Crystal	Case	Theory	Remark	Result
NiAl(110) (clean surface)	surface Ni atom (bonded to 6 Al and 3 Ni, and to C of the adsorbate; 0.2 Å below the adsorbate-free surface's top heavy atom) beside intact adsorbed CO2, coverage 1.08 per nm²	PBEsol ΔSCF on r2SCAN+rVV10 geometries	its lab check passed, but had no case like this; at best metastable, as a reacted form is lower	core-level Ni 2p3/2 binding energy (from the Fermi level, calibrated to one measured line) 853.06 eV; core-level Ni 2p3/2 binding-energy shift (relative to the substrate's own line) 0.19 eV
clean NiSi(010) surface (indexed in Pnma with b as the shortest axis)	surface Ni atom (bonded to H and 5 Si, and to Si of the adsorbate; 0.2 Å above the adsorbate-free surface's top heavy atom) beside intact adsorbed SiH3, coverage 0.89 per nm²	r2SCAN ΔSCF on r2SCAN+rVV10 geometries	its lab check passed, but had no case like this; the thin slab distorts; the surface is metastable, as it has a lower form; its calibration, in a metal, may not carry over; at best metastable, as a reacted form is lower	core-level Ni 2p3/2 binding energy (from the Fermi level, calibrated to one measured line) 853.17 eV